[PBEsol] Ni3Fe, (111) thin film, about 8 Å thick, with Co for the outermost Ni: density of electronic states g(E) within roughly 0.2 eV on either side of the Fermi level = 0.953 states/eV per atom, maximum local spin moment = 2.775 μ_B
[PBEsol] RuWO5 [Amm2, #38], (010) slab, 3.9 Å film (remark: doubtful): density of electronic states g(E) within roughly 0.2 eV on either side of the Fermi level = 0.244 states/eV per atom
[WC] L12 ScPd3 [Pm-3m, #221], (111) slab, 6.8 Å film: density of electronic states g(E) within roughly 0.2 eV on either side of the Fermi level = 0.640 states/eV per atom
[PBEsol+D3(BJ)] LiZn, (111) thin film, about 11 Å thick: density of electronic states g(E) within roughly 0.2 eV on either side of the Fermi level = 0.371 states/eV per atom
[WC+SOC] Ru [Fm-3m], (111) surface, 15.2 Å film: density of electronic states g(E) within roughly 0.2 eV on either side of the Fermi level = 1.219 states/eV per atom
[PBEsol] TiSi [Fm-3m, #225], (110) slab, 9.0 Å film: density of electronic states g(E) within roughly 0.2 eV on either side of the Fermi level = 0.713 states/eV per atom
[r2SCAN] AuCuSn2, (010) thin film, about 11 Å thick ({0001} on the underlying hexagonal axes), with Pb for the outermost Sn: density of electronic states g(E) within roughly 0.2 eV on either side of the Fermi level = 0.509 states/eV per atom
[PBEsol] Ta4VC5 [Immm], (010) surface, 4.4 Å film: density of electronic states g(E) within roughly 0.2 eV on either side of the Fermi level = 0.405 states/eV per atom
[PBEsol] Cu, (110) thin film, about 11 Å thick: density of electronic states g(E) within roughly 0.2 eV on either side of the Fermi level = 0.288 states/eV per atom
[PBEsol] ZrTiSi2 [P21/m], (010) surface, 3.7 Å film: density of electronic states g(E) within roughly 0.2 eV on either side of the Fermi level = 0.729 states/eV per atom
[BLYP] alpha-ZrSi, (001) slab, 7.9 Å film: density of electronic states g(E) within roughly 0.2 eV on either side of the Fermi level = 0.843 states/eV per atom
[PBEsol] TiCrH [Amm2, #38], (110) slab, 8.7 Å film (remark: doubtful): density of electronic states g(E) within roughly 0.2 eV on either side of the Fermi level = 0.872 states/eV per atom
[PBEsol] Ni2GeSi [P21, #4], (100) slab, 13.7 Å film: density of electronic states g(E) within roughly 0.2 eV on either side of the Fermi level = 0.403 states/eV per atom
[r2SCAN] α-AuTi3 [Pm-3m, #221], (111) slab, 13.9 Å film: density of electronic states g(E) within roughly 0.2 eV on either side of the Fermi level = 1.459 states/eV per atom
[PW91] Pb [Fm-3m], (001) surface, 14.8 Å film (remark: doubtful: the k-mesh, or the interpolation on it, may be too coarse): density of electronic states g(E) within roughly 0.2 eV on either side of the Fermi level = 0.469 states/eV per atom
[PBEsol] PdNi2 [P-3m1, #164], (11-20) slab, 5.2 Å film: density of electronic states g(E) within roughly 0.2 eV on either side of the Fermi level = 1.875 states/eV per atom, spin polarization near the Fermi level = -83.49 %, maximum local spin moment = 0.892 μ_B